Calculated properties

* alpha-Al2O3 in R-3c, Cl_O–C_Al complex, q = +1, S = 1/2, approximately C1 symmetry: PBEsol on HSE06 geometries net spin on all the Al atoms 0.05 electrons, net spin on all the C atoms 0.64 electrons, net spin on all the Cl atoms 0.06 electrons, net spin on all the O atoms 0.24 electrons
* wurtzite AlN in P63mc, Sc_Al–Hf_Al complex, -1 charge state, spin-1, near-Cs symmetry: r2SCAN on HSE06 geometries net spin on all the Al atoms 0.32 electrons, net spin on all the Hf atoms 0.65 electrons, net spin on all the N atoms 0.48 electrons, net spin on all the Sc atoms 0.55 electrons